First-principles data

In(101)/ZrO2(001) (baddeleyite structure) by r2SCAN+rVV10 with HSE06 band edges → electron barrier 0.962 eV
Ir(111)/Ti-terminated CaTiO3(010) (orthorhombic perovskite structure) by r2SCAN+rVV10 with HSE06 band edges → electron barrier 0.911 eV
fluorite-type PrH2(110)/orthorhombic AlGaN2(100) [wurtzite (11-20)] contact, coincidence cell 2 by r2SCAN+rVV10 with HSE06 band edges (remark: this method failed a lab check: a barrier's change between two metals on one substrate; 4f levels left out) → electron barrier 1.70 eV, hole barrier 2.69 eV
tetragonal MoSi2(101)/β-SiB3(010) contact by r2SCAN+rVV10 with HSE06 band edges (remark: this method failed a lab check: a barrier's change between two metals on one substrate) → electron barrier 0.754 eV, hole barrier 1.44 eV
film of Yb3Si5 on BeTe(110) by r2SCAN with HSE06 band edges (remark: this method failed a lab check: a barrier's change between two contacts on one III–V crystal; this method failed a lab check: a barrier's change between two nitrides or other such compounds on Si or Ge) → electron barrier 1.94 eV, hole barrier 0.472 eV
fcc Au(111)/monoclinic ZrSe3(001) contact by r2SCAN+rVV10 with HSE06 band edges (remark: this method failed a lab check: a barrier's change between two metals on one substrate) → electron barrier 0.234 eV, hole barrier 0.712 eV
single-layer HfSe2 on an Ag(111) electrode by r2SCAN+rVV10 with HSE06 band edges (remark: this method failed a lab check: a barrier's change between two contacts, against spectra) → electron barrier 0.171 eV, hole barrier 0.965 eV
hexagonal Ti5Si3(0001)/hexagonal InN(0001)A contact by r2SCAN+rVV10 with HSE06 band edges (remark: this method failed a lab check: a barrier's change between two metals on one substrate) → electron barrier -0.931 eV, hole barrier 1.62 eV
Fm-3m TiN(100) on F-43m ScNiSb(100) by r2SCAN+rVV10 with HSE06 band edges (remark: this method failed a lab check: a barrier's change between two metals on one substrate) → electron barrier 0.138 eV, hole barrier 0.222 eV
orthorhombic PtSi(011)/hexagonal YCuO2(10-10) contact by r2SCAN+rVV10 with HSE06 band edges (remark: this method failed a lab check: a barrier's change between two metals on one substrate) → electron barrier 1.50 eV, hole barrier 2.43 eV
β-WP2(111)/trigonal SrMg2As2(0001) contact by r2SCAN+rVV10 with HSE06 band edges (remark: this method failed a lab check: a barrier's change between two metals on one substrate) → electron barrier 1.05 eV, hole barrier 0.812 eV
film of Y3Si5 on Ge(100) by r2SCAN with HSE06 band edges → electron barrier 0.374 eV, hole barrier 0.278 eV